triclinic C18H18Cl2F4N2Pd (P-1); r2SCAN+rVV10; me* (DOS): 11 m₀; effective density of states for electrons at T = 300 K: 8.9e+20 cm⁻³; E_CB2 − E_CB1: 0.56 eV; hole mass: 47 m₀; valence-band density-of-states effective mass: 21 m₀; 300 K effective density of valence-band states NV: 2.4e+21 cm⁻³
cubic Cs2SnGeI6 (Fm-3m); r2SCAN+rVV10; me* (DOS): 0.67 m₀; effective density of states for electrons at T = 300 K: 1.4e+19 cm⁻³; E_CB2 − E_CB1: 0.00 eV; hole mass: 0.043 m₀; valence-band density-of-states effective mass: 0.037 m₀; 300 K effective density of valence-band states NV: 1.8e+17 cm⁻³
trigonal lithium barium scandium chloride (LiBaScCl6) (P-31c); r2SCAN+rVV10; me* (DOS): 22 m₀; effective density of states for electrons at T = 300 K: 2.6e+21 cm⁻³; E_CB2 − E_CB1: 0.00 eV; hole mass: 9.0 m₀; valence-band density-of-states effective mass: 18 m₀; 300 K effective density of valence-band states NV: 2e+21 cm⁻³
tetragonal cesium barium cobalt fluoride (CsBa2Co2F11) (I-4m2); r2SCAN+U; me* (DOS): 19 m₀; effective density of states for electrons at T = 300 K: 2.1e+21 cm⁻³; energy distance to the next-lowest conduction band with the same spin orientation: 0.15 eV; hole mass: 19 m₀; valence-band density-of-states effective mass: 17 m₀; 300 K effective density of valence-band states NV: 1.8e+21 cm⁻³
monoclinic Sr(N3)F (P21/m); DFT (r2SCAN); me* (DOS): 2.5 m₀; effective density of states for electrons at T = 300 K: 1e+20 cm⁻³; E_CB2 − E_CB1: 0.27 eV; hole mass: 3.7 m₀; valence-band density-of-states effective mass: 6.3 m₀; 300 K effective density of valence-band states NV: 3.9e+20 cm⁻³
K4Al3Si3O12Cl sodalite; DFT (r2SCAN); me* (DOS): 0.52 m₀; effective density of states for electrons at T = 300 K: 9.5e+18 cm⁻³; E_CB2 − E_CB1: 1.57 eV; hole mass: 12 m₀; valence-band density-of-states effective mass: 9.2 m₀; 300 K effective density of valence-band states NV: 7e+20 cm⁻³
triclinic C23H14O (P-1); r2SCAN+rVV10; me* (DOS): 4.7 m₀; effective density of states for electrons at T = 300 K: 2.6e+20 cm⁻³; E_CB2 − E_CB1: 0.17 eV; hole mass: 11 m₀; valence-band density-of-states effective mass: 8.8 m₀; 300 K effective density of valence-band states NV: 6.5e+20 cm⁻³
monoclinic rubidium potassium tin fluoride (Rb2KSnF8) (P2/m); DFT (r2SCAN); me* (DOS): 8.7 m₀; effective density of states for electrons at T = 300 K: 6.5e+20 cm⁻³; energy distance to the next-lowest conduction band with the same spin orientation: 4.27 eV; separation between Ec↑ and Ec↓: 4.05 eV; hole mass: 23 m₀; valence-band density-of-states effective mass: 14 m₀
monoclinic BaAcBS4 (P21/m); DFT (r2SCAN); me* (DOS): 1.4 m₀; effective density of states for electrons at T = 300 K: 4.1e+19 cm⁻³; E_CB2 − E_CB1: 0.53 eV; hole mass: 0.89 m₀; valence-band density-of-states effective mass: 1.8 m₀; 300 K effective density of valence-band states NV: 6e+19 cm⁻³
monoclinic barium titanium oxide (BaTi5O11) (P21/c); DFT (r2SCAN); me* (DOS): 3.0 m₀; effective density of states for electrons at T = 300 K: 1.3e+20 cm⁻³; E_CB2 − E_CB1: 0.00 eV; hole mass: 3.3 m₀; valence-band density-of-states effective mass: 3.4 m₀; 300 K effective density of valence-band states NV: 1.6e+20 cm⁻³
monoclinic C2HCsN8 (Pc); r2SCAN+rVV10; me* (DOS): 6.7 m₀; effective density of states for electrons at T = 300 K: 4.3e+20 cm⁻³; E_CB2 − E_CB1: 0.00 eV; hole mass: 12 m₀; valence-band density-of-states effective mass: 13 m₀; 300 K effective density of valence-band states NV: 1.1e+21 cm⁻³
monoclinic cesium rubidium magnesium bromide (CsRbMgBr4) (P21/m); r2SCAN+rVV10; me* (DOS): 0.36 m₀; effective density of states for electrons at T = 300 K: 5.4e+18 cm⁻³; E_CB2 − E_CB1: 1.53 eV; hole mass: 1.6 m₀; valence-band density-of-states effective mass: 6.8 m₀; 300 K effective density of valence-band states NV: 4.4e+20 cm⁻³